Computed values

rev-vdW-DF2 gives atomic O adsorbed on Ru(10-15) precovered with 1.2 chd per nm² (1.69 nm² cell, chd: 1,3-cyclohexadiene) (remark: this method missed its lab check on clean surfaces; the clean surface's cell may differ in width) an adsorption energy penalty vs. the clean surface (positive = weaker binding) of -0.06 eV.